Calculated properties

According to TASK, an O vacancy near the interface of SiO2 on Si(001) (model 2) (2.5 Å into the amorphous SiO2 from interface 1, at a site bonded to 2 Si) (remark: one site in one model; shallow levels aren't counted) has a stable charge state throughout the Si band gap of 0.00 e.

At the r²SCAN level, the H interstitial near the interfaces of a HfO2/SiO2/Si(110) gate stack (1.7 Å into the amorphous HfO2 from interface 3, the second interface of SiO2 with HfO2, bonded to 1 O at charge +1, bonded to 2 Hf at charge -1) (remark: one site in one model; shallow levels aren't counted) shows a stable charge state throughout the Si band gap of 1 e.

According to r²SCAN, a Si dangling bond (backed by two N and one O) with added H near the interface of Si4O5N2 on Si(001) (1.9 Å into the amorphous Si4O5N2 from interface 1) (remark: one site in one model; shallow levels aren't counted; a lower structure may be missing) has a stable charge state throughout the Si band gap of 0.00 e.